With optB88-vdW on rev-vdW-DF2 geometries, we obtain for an ordered monolayer of the thiol C8H18S (R-SH → RS* + ½ H2, R = octyl) on clean TiN(100) surface (remark: not checked against measurements; a small difference, which magnifies errors) a grafting energy per additional molecule between grafting densities of 3.20 and 3.74 nm⁻² (negative = favourable) of -1.7 eV.